First-principles data

## α-SrSiO3 (C2/c)
HSEsol results
calculated VBM–CBM gap: 6.42 eV

## AgIn3P2Te2 (P-4m2)
r2SCAN results
calculated VBM–CBM gap: 0.31 eV